La2YAl3O9 in Cmmm was studied in DFT (PBE), where its lattice constant a equals 5.347 Å, its lattice constant b equals 16.03 Å, its lattice constant c equals 3.778 Å, its density equals 6.069 g/cm³, its mean distance to the nearest neighbour equals 2.037 Å and its shortest distance from La to its first shell of neighbours equals 2.648 Å.
Within DFT-LDA, Sr2HfNbO6 in I4/m is found to have a formation energy of -3.52 eV per atom.
Sc2O2Se in I4/mmm (under 3 GPa pressure) was studied in CHGNet 0.3.0 (machine-learned potential), where its volume equals 14.4 Å³ per atom.
Sr2ZrTiO6 in I4/m was studied in PET-OMAD-S (machine-learned potential), where its volume equals 12.7 Å³ per atom.
Within DFT (PBEsol), FePdB2 in Imma is found to have a density of states within about 0.2 eV of the Fermi level of 0.500 states/eV per atom, a spin polarisation near the Fermi level of -48.29 % and a largest spin moment on one atom of 0.868 μB.
Re2Se3Te in P3m1 was studied in PET-OMat-S (machine-learned potential) (remark: doubtful: it includes the strain energy of another functional's geometry), where its formation energy equals -0.02 eV per atom.
Within DFT (PBE), Ba2SrTi3O9 in Cm is found to have a calculated smallest direct gap of 2.570 eV.
A two-dimensional structure of BaGeO2 was studied in hybrid DFT (HSE06), where its ionization potential equals 3.55 eV.
Within PET-OMat-S (machine-learned potential), Sc2In2AlN5 in I4mm (+2.4% uniaxial strain along [001]) is found to have an energy relative to the unstrained cell of 3.285 meV/atom and a uniaxial stress, positive in tension of 3.462 GPa.
Within GFN1-xTB (tight binding), SiGe in Cm (under biaxial strain of +3% in the (001) plane, other dimensions fixed) is found to have an energy relative to the unstrained cell of 21.51 meV/atom and a mean in-plane stress, positive in tension of 4.491 GPa.
Within DFT (PBE), B2 SiRu (under 3 GPa pressure) is found to have a density of states within about 0.2 eV of the Fermi level of 0.130 states/eV per atom.
bcc W was studied in DFT (r2SCAN), where its density of states within about 0.2 eV of the Fermi level equals 0.391 states/eV per atom, its mean Fermi velocity equals 8.649 10⁵ m/s, its shear modulus (Hill average) equals 158.4 GPa, its Young's modulus (Hill average) equals 410.0 GPa, its elastic constant C11 equals 569.2 GPa and its elastic constant C12 equals 213.0 GPa. Measurements on W (Im-3m) find a shear modulus of 160.6 GPa (bcc), a Young's modulus of 407 GPa (wire), a C11 of 512.6 GPa (single crystal, 293 K, ultrasonic) and a C12 of 206 GPa (single crystal).
Within HSE06@PBE, anti-CdCl2-type Cs2O ((0001) biaxial strain, ε = -2.25%) is found to have a calculated band gap of 2.36 eV. Experiment gives Cs2O (R-3m) a band gap of 2.0 eV (n-type).
Within PBE+U, PbCr2Nb2O9 in Cmc2_1 is found to have a net magnetic moment of 0.43 μB per atom.
Within optB86b-vdW, WMo3S8 in Imm2 (-1.5% biaxial strain in the (010) plane) is found to have a calculated smallest direct gap of 1.404 eV.
SnO2 in P4_2/nmc was studied in DFT (PBEsol) (remark: doubtful: two programs disagree under PBEsol; without LO-TO splitting), where its highest zone-center phonon frequency equals 703 cm⁻¹. Measurements on SnO2 (rutile, P42/mnm) find a highest zone-centre phonon of 777 cm⁻¹ (single crystal, B2g mode).
Within GFN1-xTB (tight binding), In2GaN3 in P-3m1 ((10-10) biaxial strain, ε = +1.5%) is found to have a volume of 13.3 Å³ per atom.
K2PbSnBr6 in P4/mmm was studied in PET-OMat-S (machine-learned potential), where its formation energy equals -1.30 eV per atom.
Within MACE-MPA-0 (machine-learned potential), CaMnSnO4 in Imma is found to have a lowest optical phonon at the zone centre (negative if imaginary) of 98.21 cm⁻¹.
Cd2BiCl in R-3m was studied in PW91, where its density of states within about 0.2 eV of the Fermi level equals 0.330 states/eV per atom and its mean Fermi velocity equals 6.835 10⁵ m/s.
HfTi3O8 in Pmmm (under uniaxial strain of -0.8% in the [010] direction) was studied in PET-OMAD-S+D3(BJ) (machine-learned potential), where its energy relative to the unstrained cell equals 0.896 meV/atom and its uniaxial stress, positive in tension equals -3.324 GPa.
HfTiNb2N4 in P2/m (uniaxial [001] strain of +1%, laterally clamped) was studied in DFT (PBEsol), where its calculated band gap equals 0.00 eV.
In2GaAlN4 in Cm (under uniaxial strain of -1% in the [100] direction) was studied in DFT (PBE), where its energy relative to the unstrained cell equals 0.893 meV/atom and its uniaxial stress, positive in tension equals -2.015 GPa.
Within rVV10, ScSnGeSbSe5 in P3m1 ((0001) biaxial strain, ε = -1%) is found to have a volume of 25.9 Å³ per atom.
Cs2PdC2 in P-3m1 was studied in DFT (PBEsol), where its lowest optical phonon at the zone centre (negative if imaginary) equals 26.43 cm⁻¹, its mean electronic relative permittivity equals 5.392 and its long-wavelength refractive index (mean over directions) equals 2.322.
WTi2VO8 in C2/m was studied in PET-OMat-S (machine-learned potential), where its volume equals 11.1 Å³ per atom.
Within SevenNet-0 (machine-learned potential), Ti4TeO3 in P-6m2 is found to have a lowest optical phonon at the zone centre (negative if imaginary) of 55.44 cm⁻¹.
Within DFT (PBEsol), SrInGe in Pnma (uniaxial [100] strain of +3%, laterally clamped) is found to have a mean distance to the nearest neighbour of 2.970 Å, a shortest distance from Sr to its first shell of neighbours of 3.275 Å and a longest distance from Sr to its first shell of neighbours of 3.778 Å.
Ge3Si in C2/m was studied in PET-OMAD-S (machine-learned potential), where its volume equals 22.0 Å³ per atom.
A two-dimensional structure of ScBiSe2Te was studied in DFT (PBE) (remark: without LO-TO splitting), where its highest zone-center phonon frequency equals 241 cm⁻¹.
Zr3Mo3Si2 in R32 (-1% biaxial strain in the (0001) plane) was studied in DFT (PBEsol), where its strain normal to the (0001) plane equals 0.965 %.
Within DFT (PBEsol), Sc3BN4 in Pm is found to have a calculated band gap of 0.68 eV.